Computed values

With r2SCAN ΔSCF on r2SCAN+rVV10 geometries, we obtain for a C atom (in a molecule with no bond to the surface; bonded to 2 H and 2 C; one of 2 alike) of intact adsorbed BuPO3H2 on amorphous SiO2 with 4.1 Si-CH3 per nm² (coverage 0.69 per nm²) (remark: not checked against measurements; one small patch, and a learned potential made the glass) a core-level C 1s binding-energy shift (relative to C bonded to 2 H and 2 C in gaseous BuPO3H2, 1.52 and 1.52 Å from its heavy neighbours) of -0.90 eV, an initial-state part of the C 1s shift (relative to C bonded to 2 H and 2 C in gaseous BuPO3H2, 1.52 and 1.52 Å from its heavy neighbours) of -0.27 eV and a final-state (screening) part of the C 1s shift (relative to C bonded to 2 H and 2 C in gaseous BuPO3H2, 1.52 and 1.52 Å from its heavy neighbours) of -0.63 eV.